Computed values

In$_2$PSb (I$\bar{4}$2d, #122) by GGA-PBEsol → energy of formation -0.12 eV/atom
Y4AgSeS2 (P2/m) by r²SCAN → lattice constant a 6.958 Å, lattice constant b 3.964 Å, lattice constant c 7.050 Å
Y$_4$Ag$_4$Se$_3$STe$_4$ (Cm, #8) by GGA-PBEsol → hole mass (harmonic mean over directions) 0.703 m_e, energy of mixing from YAgSeTe and YAgSTe in the R-3m structure 3.530 meV/atom
HfVO4 (Pmmm), (100) surface, 7.7 Å film by r²SCAN → net moment 0.17 μB/atom